Crystal & Symmetry & Functional & Result \\
\hline
Al1 C2 Nb3 & P6$_3$/mmc, #194 & PBE & density 6.757 g/cm³; mean distance to the nearest neighbour 2.307 Å; lattice constant a 3.122 Å; lattice constant c 19.20 Å; mean distance from the Nb site to its first shell of neighbours 2.209 Å \\
Ba1 Hf2 O6 Sr1 & Fm-3m, #225 & PBEsol & density 8.012 g/cm³; mean distance to the nearest neighbour 2.234 Å \\